Calculated properties

We ran ωB97M-V//r2SCAN+rVV10 on the reaction SnCl4(g) + H* → SnCl3* + HCl(g) (exchange with a surface group; the two bonds swap partners) at a surface Ge atom next to Ge on Si(001)-2x1:H (surface supercell of 2.36 nm²) (remark: not checked against measurements; other bonds change too) and found that its activation energy from the adsorbed state is 1.29 eV, its ETS − E(separated reactants) is 0.81 eV, its reverse activation energy from the adsorbed products is 1.65 eV and its overall activation energy, largest rise from any state to a later one, with desorption included is 1.29 eV.

When 4H-SiC(0001), with one H on each top Si atom, after adsorbing 1.0 HF per nm² (cell area 0.98 nm²) is calculated with r2SCAN+rVV10 (remark: a rebuilt layer, which a real surface needn't reach; from a provisional projection; on the hexagonally stacked one of this polytype's two terraces), the ICOHP(F-Si), mean for added F bonded to 1 Si is -8.56 eV and the average covalent bond order ICOBI between F and Si for newly added F bonded to 1 Si is 0.64.